HSE06 on r²SCAN geometries gives an O atom (bonded to 1 In, 1 Ga and 1 Zn; 3.65 Å from the defect) at interstitial H (charge -1; as H on metal; nearest metals Zn at 1.8 Å, In at 1.9 Å, Ga at 2.6 Å, Zn at 2.7 Å and Ga at 3.4 Å) in InGaZnO4 in a low-density amorphous state at 5.53 g/cm³ (remark: such values missed their lab check; a learned potential made the glass; usually not the lowest form at this charge) a ¹⁷O QCC (C_Q) of 4.58 MHz.